Computed values

## tetragonal (P42/nmc) ZrO2 with Gd on 6.25% of the cation sites and compensating vacancies on 1.56% of the O sites, clamped to the polar phase's (001) plane at 0% biaxial strain, in its own lowest orientation, one quasi-random Zr30Gd2O63 cell
r²SCAN+rVV10 results
mean Bader net atomic charge on gadolinium: 2.22 e
mean Bader net atomic charge on zirconium: 2.69 e
mean Bader net atomic charge on oxygen: -1.35 e

## t-HfO2:Gd (P42/nmc) with 6.25% Gd on the cation sublattice and 1.56% charge-compensating V_O on the O sublattice, clamped to the polar phase's (001) plane at -3% biaxial strain, in its own lowest orientation, one quasi-random Hf30Gd2O63 cell
r²SCAN+rVV10 results
mean Bader net atomic charge on gadolinium: 2.21 e
mean Bader net atomic charge on hafnium: 2.73 e
mean Bader net atomic charge on oxygen: -1.37 e

## Gd-substituted polar orthorhombic Hf0.5Zr0.5O2 with Gd on 6.25% of cation sites and 1.56% of the O sites vacant to compensate it, clamped to the polar phase's (001) plane at +3% biaxial strain, in its own lowest orientation, one quasi-random Hf15Zr15Gd2O63 cell
r²SCAN+rVV10 results
mean Bader net atomic charge on gadolinium: 2.20 e
mean Bader net atomic charge on hafnium: 2.73 e
mean Bader net atomic charge on zirconium: 2.68 e
mean Bader net atomic charge on oxygen: -1.36 e